Simulation summary

r2SCAN+rVV10 predicts that a surface Rh atom (bonded to 9 Rh, and to Si of the adsorbate; 0.1 Å above the adsorbate-free surface's top heavy atom) beside the adsorbed product of the step SiCl4 → SiCl3* + Cl* on clean Rh(111) surface (surface concentration Γ = 1.01 nm⁻²) (remark: the product may have lower forms) has a minimum bond distance r_min(Rh–Rh) of 2.65 Å, a d_max(Rh–Rh) of 2.72 Å and a surface–adsorbate Rh–Si bond length of 2.22 Å.